solid Ti(C5H4tBu)2Cl2 (crystallizing as discrete molecules in P21, with Z = 2 for the primitive cell) was studied in rev-vdW-DF2, where its crystal density equals 1.386 g/cm3 and its unit-cell length along the unique axis equals 12.666 Å.